DFT results

| crystal | symmetry | system | method | computed E<sub>g</sub> [eV] |
|---|---|---|---|---|
| (100) FePd<sub>2</sub>Ni<sub>6</sub> surface | C2/m, #12 | 10.2 Å thick | HISS | 0.00 |
| Na<sub>5</sub>AuBr<sub>3</sub>Cl | Cm, #8 | - | DFT (PBEsol) | 2.88 |
| (100) Cu<sub>8</sub>GaAl<sub>2</sub> surface | P-1, #2 | 10.6 Å thick | vdW-DF3-opt2 | 0.00 |
| (100) Ca<sub>6</sub>ZnAl surface | I4/mmm, #139 | 13.2 Å thick | HSEsol | 0.00 |
| InTaO4 | C2/m | - | r2SCAN+D3(BJ) | 4.18 |
| Ti2Ga5 | P4/mbm | - | hybrid DFT (HSE06) | 0.00 |
| potassium polonide (K<sub>2</sub>Po) | Fm-3m, #225 | (111)-oriented surface, 9.6 Å thick | HSE12 | 2.53 |
| Mg<sub>3</sub>PtPd | - | (001)-oriented slab, ~9 Å thick ({110} of the parent tetragonal lattice), outermost Mg replaced by Ag | hybrid DFT (HSE06) | 0.00 |